Calculated properties

* diamond cubic Si (Fd-3m), Cu on a lattice site, charge -2, spin 1/2, about Cs symmetry, nucleus: Si with 4 Si at 2.36 to 2.37 Å, 3.94 Å from the atom with the most spin, mean of 2 alike: DD-PBE0 on HSE06 geometries (remark: the isotropic part lacks core polarization) isotropic ²⁹Si hyperfine coupling a -20.3 MHz, axial ²⁹Si hyperfine coupling b (A∥ = a + 2b) -3.49 MHz